Computed values

Task: estimate the PBEsol result for B_Si substitutional defect at the coincidence-site interface of tetragonal-phase MoSi2(110) and N-terminated WC-structured TaN(0001) (one impurity atom per 0.71 nm², near-coincidence match of 4:9 surface cells, in-plane rotation 0.1°, misfit accommodated by straining TaN 2.8% and 2.5%) (remark: not checked against measurements; an idealized interface, with no sites tried inside the TaN).
Answer: segregation energy from a substitutional site in bulk MoSi2 (negative if bound) (most stable site) -0.87 eV